Benchmark for Fe3Pt (I4/mmm)

### Lattice constant a
| source | value | notes |
|---|---|---|
| PBEsol | 3.659 Å | calculated |
| experiment | 5.73 Å | tetragonal |

### Lattice constant c
| source | value | notes |
|---|---|---|
| PBEsol | 14.84 Å | calculated |
| experiment | 6.34 Å | tetragonal |